Calculated properties

crystal	functional	energy change on exchange with a surface atom [eV]
a single Sb adatom on Ag(100)	r2SCAN+rVV10	0.456